DFT results

With r2SCAN+rVV10, we obtain for Be5Sb2Te4(160) surface in No. 20 a γ_surf of 0.61 J/m^2.

Calculations on As4Th3 in No. 220 (face: (3 1 0)) with r2SCAN+rVV10 yield a (310) surface energy (lowest-energy termination) of 1.30 J/m^2.